First-principles data

With r2SCAN meta-GGA, we obtain for Sc8C5F3 [P-4m2] a shear modulus of 100 GPa and a Young's modulus of 238 GPa.